Formula; Space group; System; Method; Result
orthorhombic magnesium germanium nitride; Pna21, No. 33; B on the Ge site, substituted fraction x = 1/8; DFT-r2SCAN; "lattice constant a 5.431 Å; lattice constant b 6.562 Å; lattice constant c 5.107 Å; mean distance from the doped site to its 4 nearest neighbours 1.620 Å; change in volume per atom -3.089 %"
NiCs2BrCl5; I4mm, No. 107; Te on the Br site, substituted fraction x = 1/4; DFT-r2SCAN; "lattice constant a 7.504 Å; lattice constant c 9.985 Å; mean distance from the doped site to its nearest neighbour 2.329 Å; change in volume per atom 3.399 %"
Cs6OTe2; Fm-3m, No. 225; -; DFT-r2SCAN; lattice constant a 11.57 Å
bismuth diselenide; P-1, No. 2; Si on the Bi site, substituted fraction x = 1/12; rVV10; "lattice constant a 4.209 Å; lattice constant b 5.851 Å; lattice constant c 7.797 Å; mean distance from the doped site to its 7 nearest neighbours 2.856 Å; change in volume per atom -2.319 %"